DFT results

Y2ZnGe in Cmcm, no. 63; DFT-r2SCAN; net magnetic moment μ: 0.00 μB/atom
LiZn2AlS4 in I-42m, no. 121; the Wannier-Mott model (on r²SCAN's masses and permittivity); calculated binding energy of the exciton associated with the optical gap: 0.11 eV
pyrochlore PbSnO3; DFT-r2SCAN; calculated density: 8.29 g/cc; decomposition energy ΔEd (compound minus competing phases): 179 meV atom⁻¹; cohesive energy per atom: 4.38 eV atom⁻¹; density of states at the Fermi level: 0.34 per eV per atom [measured: PbSnO3 (phase not stated): density 8.1 g/cm³]
Cu2MnCl6 in Pnnm; r²SCAN+rVV10; net magnetic moment μ: 0.33 μB/atom
PbHf(PO4)2 in C2/m, no. 12; r²SCAN+rVV10; compression modulus: 73 GPa
LiBPO4F in P21, no. 4; DFT-r2SCAN; ΔHf: -2.62 eV atom⁻¹
CaPd2O4 in I41/a; DFT-PBE; calculated band-gap energy: 0.00 eV
Mg3Hg2Se5 in I-4m2, no. 119; HSEsol; cell volume per atom: 26.9 Å³/atom
GdMgIn in P-62m, no. 189; DFT-r2SCAN; calculated density: 6.32 g/cc; cohesive energy per atom: 3.19 eV atom⁻¹; density of states at the Fermi level: 0.15 per eV per atom
TiNi9Si2 in P4/mmm, no. 123; DFT-r2SCAN; ΔHf: -0.44 eV atom⁻¹
Li4MnNiN2 in Pmma; DFT-r2SCAN; highest magnetic moment on any atom: 2.95 μB; Js: 0.00 T; absolute DOS spin polarization at EF: 0.0 %; min(E_non-FM) − EFM: -13 meV per magnetic atom
RhSbO4 in I41md; r²SCANh; net magnetic moment μ: 0.00 μB/atom
Na5MgSiP in P-6m2; LAK; calculated density: 1.82 g/cc
half-Heusler ZrRhBi; mBJ; calculated difference between the lowest direct gap and the fundamental band gap in mBJ: 0.55 eV
K2AgBSe4 in P-1, no. 2; r²SCAN+rVV10; cell volume per atom: 31.8 Å³/atom
BiSbS2F2 in Cmc21; DFT-r2SCAN; cell volume per atom: 21.7 Å³/atom